Simulation summary

shorted metal-ferroelectric-metal structure of Pca2_1 Hf0.5Zr0.5O2(001) with Mo(110) as top and bottom electrodes, 8 cation planes, ordered alloy, bcc Mo strained to the film, abrupt single-domain model, polarization relative to cubic fluorite, pointing from bottom to top, one extra O atom between cation planes 6 and 7 from the bottom, one per 79 Å², neutral cell
functional: PBEsol with a finer k-mesh on r2SCAN+rVV10 geometries
remark: not checked against measurements; includes a change in the film far from the defect
E_f of the added O vs. O2 at 0 K (uncorrected): -1.73 eV